When Si-terminated fluorite CoSi2(111) roughened by 0.75 monolayer of its own atoms on random lattice sites (mean of 2 samples, cut with its top layer 0.77 Å above the next (Co) layer, 147 Å² surface cell) is calculated with LAK + Boltzmann transport (remark: the same calculation in r2SCAN missed its lab check on pure metals), the 1 - p (0 for a specular surface) is 0.772 and the surface-scattering contribution to the resistivity–thickness product per surface, thick-film limit is 14.71 μΩ cm nm.

When body-centered cubic Mo(110) with one adsorbed Cl atom in each surface cell (112 Å² surface cell) is calculated with LAK + Boltzmann transport (remark: the same calculation in r2SCAN missed its lab check), the 1 - p (0 for a specular surface) is 0.279, the current-direction-averaged slope of film resistivity versus inverse thickness per surface, thick-film limit is 3.03 μΩ cm nm, the (ρ − ρ<sub>bulk</sub>)·d per surface of a thick film, current parallel to [001] is 3.51 μΩ cm nm, the (ρ − ρ<sub>bulk</sub>)·d per surface of a thick film, current parallel to [1-10] is 2.56 μΩ cm nm, the diffuse scattering cross-section per defect, σ<sub>diff</sub> is 20.8 Å² and the ρt (defective) − ρt (clean), scaled to an areal defect density of 1 nm⁻² is 2.27 μΩ cm nm.